First-principles data

Formula & Space group & Case & Functional & Result \\
\hline
orthorhombic La2Sr3K2O7 & Immm & +1.2% uniaxial strain along [100] & PET-OMAD-S (machine-learned potential) & strain energy Es 1.154 meV atom⁻¹; axial stress under uniaxial loading (tensile positive) 1.540 GPa \\
beta-Si3N4 & P63/m & +1% biaxial strain in the (0001) plane & CHGNet 0.3.0 (machine-learned potential) & strain energy Es 2.746 meV atom⁻¹; average in-plane stress (tensile positive) 4.212 GPa \\
orthorhombic SnSi2 & Imm2 & +3.38% shear strain between [010] and [001] & GFN1-xTB (tight binding) & strain energy Es 3.330 meV atom⁻¹; shear stress τ 1.258 GPa \\
monoclinic Bi3SbTe6 & Pm & +1.5% biaxial strain in the (001) plane & PBE+D3(BJ) & strain energy Es 2.852 meV atom⁻¹; average in-plane stress (tensile positive) 0.911 GPa \\
trigonal Ge3Si & P3m1 & -0.75% biaxial strain in the (0001) plane & rSCAN & strain energy Es 1.623 meV atom⁻¹; average in-plane stress (tensile positive) -1.556 GPa \\
trigonal InAl2Ga3N3P3 & P31m & +3% biaxial strain in the (11-20) plane, other dimensions held & DFT (LDA) & strain energy Es 21.65 meV atom⁻¹; average in-plane stress (tensile positive) 7.078 GPa \\
tetradymite-type Bi2Se2Te & - & +0.8% uniaxial strain along [11-20] & GFN1-xTB (tight binding) & strain energy Es 0.214 meV atom⁻¹; axial stress under uniaxial loading (tensile positive) 0.307 GPa \\
CoNi4Si10 & I4/mmm & +0.5% biaxial strain in the (001) plane & MACE-MPA-0 (machine-learned potential) & strain energy Es 0.387 meV atom⁻¹; average in-plane stress (tensile positive) 0.926 GPa \\
orthorhombic Sn4S3Se & Imm2 & -2% uniaxial strain along [100] & DFT (LDA) & strain energy Es 2.233 meV atom⁻¹; axial stress under uniaxial loading (tensile positive) -1.519 GPa \\
tetragonal Hg2SeTe & P-4m2 & -4.5% uniaxial strain along [001] & DFT (LDA) & strain energy Es 3.706 meV atom⁻¹; axial stress under uniaxial loading (tensile positive) -0.837 GPa \\
tetragonal PtS & - & -1% biaxial strain in the (001) plane & optB88-vdW & strain energy Es 1.535 meV atom⁻¹; average in-plane stress (tensile positive) -1.375 GPa \\
Ge3C & P3m1 & +1.2% biaxial strain in the (10-10) plane & PET-OMAD-S (machine-learned potential) & strain energy Es 2.856 meV atom⁻¹; average in-plane stress (tensile positive) 2.183 GPa \\
tetragonal Zn5AgNi4 & P4/mmm & +1.5% uniaxial strain along [110] & PET-OMat-S (machine-learned potential) & strain energy Es 0.848 meV atom⁻¹; axial stress under uniaxial loading (tensile positive) 1.345 GPa \\
orthorhombic Fe2Mo2NbSc & Imm2 & -0.5% uniaxial strain along [010] & SevenNet-l3i5 (machine-learned potential) & strain energy Es 0.137 meV atom⁻¹; axial stress under uniaxial loading (tensile positive) -0.511 GPa \\
hexagonal Ga2Zn4O7 & P6_3/mmc & +0.75% uniaxial strain along [11-20] & DFT-PBEsol & strain energy Es 0.228 meV atom⁻¹; axial stress under uniaxial loading (tensile positive) 0.933 GPa \\
baddeleyite-type TiO2 & P2_1/c & +1% biaxial strain in the (100) plane & DFT-PBEsol & strain energy Es 2.286 meV atom⁻¹; average in-plane stress (tensile positive) 4.125 GPa \\
TiBr2 & - & free-standing 2D crystal, +2.4% uniaxial strain along a shortest lattice vector & DFT-r2SCAN & strain energy Es 3.812 meV atom⁻¹; uniaxial stress as force per unit width (positive for tension) 1.508 N/m \\
orthorhombic Ru3VZr2Si3 & Amm2 & +2% biaxial strain in the (001) plane, other dimensions held & SevenNet-0 (machine-learned potential) & strain energy Es 13.58 meV atom⁻¹; average in-plane stress (tensile positive) 6.797 GPa \\
Ti2SiGe & C2/m & +3.6% shear strain between [001] and [010] & PET-OMAD-S (machine-learned potential) & strain energy Es 3.818 meV atom⁻¹; shear stress τ 2.288 GPa \\
GaN & - & +0.8% biaxial strain in the (11-20) plane & Stillinger-Weber (force field) & strain energy Es 1.767 meV atom⁻¹; average in-plane stress (tensile positive) 3.057 GPa \\
monoclinic Cu3Ag2Pt & Cm & +3% shear strain between [001] and [010] & EAM (force field) & strain energy Es 1.876 meV atom⁻¹; shear stress τ 1.406 GPa \\
CdI2-type MgBr2 & P-3m1 & +1% biaxial strain in the (0001) plane, other dimensions held & PET-MAD-S 1.6+D3(BJ) (machine-learned potential) & strain energy Es 1.304 meV atom⁻¹; average in-plane stress (tensile positive) 0.775 GPa \\
trigonal HgCdSTe & P3m1 & +2.4% uniaxial strain along [0001] & Stillinger-Weber (force field) & strain energy Es 3.458 meV atom⁻¹; axial stress under uniaxial loading (tensile positive) 1.601 GPa \\
trigonal GeSi3O8 & P321 & +2% biaxial strain in the (0001) plane, other dimensions held & MACE-MPA-0+D3(BJ) (machine-learned potential) & strain energy Es 2.994 meV atom⁻¹; average in-plane stress (tensile positive) 1.395 GPa \\